Calculated properties

crystal & case & method & remark & result \\
\hline
an adatom of Ge on free-standing monolayer h-BN & - & rev-vdW-DF2 & such values missed their lab check & transition level ε(2+/+) measured from the VBM -1.87 eV; Fermi-level position of the +2/+1 charge-state transition, with the vacuum level as zero -7.85 eV; transition level ε(+/0) measured from the VBM 0.58 eV; Fermi-level position of the +1/0 charge-state transition, with the vacuum level as zero -5.39 eV; transition level ε(0/-) measured from the VBM 4.18 eV; Fermi-level position of the 0/-1 charge-state transition, with the vacuum level as zero -1.80 eV \\
4H-carborundum & defect pair of vanadium on the Si site and Ga on the Si site, ground-state structure at each charge state q & HSE & not checked against measurements & transition level ε(0/-) measured from the VBM 1.56 eV; ∂(ε(0/-1) − E$_{VBM}$)/∂P 14 meV/GPa; rate of change with pressure of E$_{C}$ − E$_{T}$ for the (0/-1) level -11 meV/GPa \\